First-principles data

| Compound | Space group | System | Theory | Remark | Result |
|---|---|---|---|---|---|
| zircon-type HfSiO4 | - | Ag(Hf) | r²SCAN with HSE06 band edges | less sure for a partly filled d or f shell; the host's gap may be too narrow | trap level E_t − E_v (0/−1) 1.19 eV; trap depth E_c − E_t (0/−1) 6.05 eV; trap level E_t − E_v (−1/−2) 2.06 eV; trap depth E_c − E_t (−1/−2) 5.19 eV; trap level E_t − E_v (−2/−3) 4.03 eV; trap depth E_c − E_t (−2/−3) 3.21 eV |
| single H dopant replacing a host atom 1.2 Å under the Rh(110) surface | - | H at the side of the vacancy, vacancy formation included | RPBE on rescaled rev-vdW-DF2 geometries | the same calculation in rev-vdW-DF2 missed its lab check on pure metals | substitution energy of H for Rh, H from gaseous ½ H2, Rh returned to solid Rh 1.10 eV; ΔE_seg (this site minus the equivalent site at 5.2 Å depth) -0.43 eV |
| chlorinated α-Al2O3(0001) (5.1 nm⁻² terminal Cl, 5.1 nm⁻² bridging OH) | - | reaction O-H* + ZrCl4 → O-ZrCl3* + HCl (first ligand exchange), slab area 1.37 nm² per cell | transition-state theory on rev-vdW-DF2//r²SCAN+rVV10 | r2SCAN+rVV10 missed its lab check on barriers | log_10 k(300 °C) for barrier crossing by the adsorbed reactant (k in s⁻¹) -3.7; log_10 k(400 °C) for barrier crossing by the adsorbed reactant (k in s⁻¹) -1.3 |
| freestanding Hf0.5Zr0.5O2 membrane with (101) faces and 6 cation layers, derived from the tetragonal P42/nmc polymorph | - | 3.6 × 3.6 × 5.2 Å indexing cell, Hf,Zr alternating planes, bare, 2 Lu_Hf with 1 V_O per 45 Å² cell, surface-cation-layer dopants | r²SCAN+rVV10 | not checked against measurements; the doped film is only metastable | energy of solution of Lu from cubic bixbyite Lu2O3, releasing monoclinic HfO2 -0.513 eV per Lu; ΔE_vac(doped) − ΔE_vac(undoped) with ΔE_vac taken as dopant-side face minus far face -0.30 eV |
| Os2Al3 | I4/mmm | free-standing 1.88 nm thick (101) film, 31 atomic layers, both faces Al-terminated and cut 0.59 Å above the next Al layer, 300 K, current along [010] | r2SCAN meta-GGA | not checked against measurements; magnetic here, unlike the bulk, perhaps spuriously; functionals differ widely on its moments | ballistic conductance per unit width at E − E_F = -0.2 eV 14.3 G₀/nm; ballistic conductance per unit width at E − E_F = -0.1 eV 12.5 G₀/nm; ballistic conductance per unit width at E − E_F = +0.1 eV 9.86 G₀/nm; ballistic conductance per unit width at E − E_F = +0.2 eV 10.4 G₀/nm |
| non-crystalline HfO2 layer over a non-crystalline In3GaZn2O8 underlayer | - | Ga atom (bonded to 4 O at 1.80 to 1.94 Å; 3.7 Å from the defect's centre; 1.1 Å into the amorphous In3GaZn2O8 from the interface) at an O vacancy with added 2 H (charge +4; 0.3 Å into the amorphous In3GaZn2O8 from the interface) in a stack | r²SCAN ΔSCF on HSE06 geometries | atoms' shifts narrowly missed their lab check; one small model of the interface; includes a wider rearrangement of the stack; the passivant doesn't stay bonded at the defect | Ga 2p BE shift (reference: mean peak position inside the amorphous In3GaZn2O8, defect absent) 0.83 eV |
| w-GaN:Nd with Nd at 33.3% of cation sites | - | zero stress, one Ga32Nd16N48 special quasirandom structure (SQS), single-domain | r2SCAN meta-GGA | not checked against measurements | stiffness matrix element C11 200 GPa; stiffness matrix element C12 109 GPa; stiffness matrix element C13 106 GPa; stiffness matrix element C33 222 GPa; stiffness matrix element C44 47 GPa |
| tetragonal SnO | - | nearest-neighbor In(Sn)–Y(Sn) pair, q = 0 | r2SCAN meta-GGA | - | mean Bader charge on 2 O atoms at 2.8 Å from the defect centre -1.35 e; mean Bader charge on 2 O atoms at 3.0 Å from the defect centre -1.31 e; net Bader charge of one tin atom located 3.2 Å from the centre of the defect 1.28 e; mean Bader charge on 2 O atoms at 3.8 Å from the defect centre -1.35 e; net Bader charge of one tin atom located 3.8 Å from the centre of the defect 1.32 e; mean Bader charge on 2 O atoms at 3.9 Å from the defect centre -1.31 e |
| amorphous multicomponent oxide with In, Ga and Zn cations in a mole ratio of 2:1:2 | - | Zn atom (bonded to 4 O at 1.98 to 2.10 Å), pristine, quenched model 6 | HSE06 on r²SCAN geometries | such values missed their lab check; a learned potential made the glass | nuclear quadrupole coupling constant C_Q of ⁶⁷Zn 7.2 MHz |
| amorphous Ga-Zn oxide (Ga:Zn = 5:1) | - | O atom (neighbours Ga at 1.83 Å (which has 4 O), Ga at 1.93 Å (5 O), Ga at 1.94 Å (5 O)), defect-free, quenched sample 8 | r²SCAN ΔSCF | not checked against measurements; a learned potential made the glass | XPS chemical shift ΔE_b of the O 1s level relative to its mean in the defect-free film -0.31 eV |
| hexagonal La2O3 | P-3m1 | Y on La's site, charge +1, spin 1/2, about C1 symmetry, nucleus: La with 7 O at 2.30 to 2.85 Å, 2.85 Å from the atom with the most spin | r²SCAN on HSE06 geometries | the isotropic part lacks core polarization | ¹³⁹La isotropic hyperfine coupling constant -19.8 MHz; b(¹³⁹La) (A∥ = a_iso + 2b) 8.26 MHz |
| MoSi2 | I4/mmm, No. 139 | Mo-site vanadium | PBEsol on r²SCAN geometries | not checked against measurements; may not be converged with the cell's size | heat of solution of vanadium (references: bulk V and bulk Mo) 0.15 eV |